Simulation summary

SevenNet-l3i5 (machine-learned potential) run on CdMgS2 (P4/mmm) (remark: without LO-TO splitting) finished: highest zone-center phonon frequency = 247 cm⁻¹
DFT (r2SCAN) run on intermetallic TaPt6Sn (P4/mmm) finished: lattice constant a = 3.993 Å, lattice constant c = 8.047 Å, density = 19.03 g/cm³, mean distance to the nearest neighbour = 2.776 Å
hybrid DFT (HSE06) run on Cs2Rb2AuI2Br (Cmmm) (remark: doubtful: it includes the strain energy of another functional's geometry) finished: energy of mixing from Cs2Rb2AuBr3 and Cs2Rb2AuI3 in the Cmmm structure = 3.505 meV/atom
DFT (PBEsol) run on Cs2CaH2F2 (I4/mmm) finished: bulk modulus = 25 GPa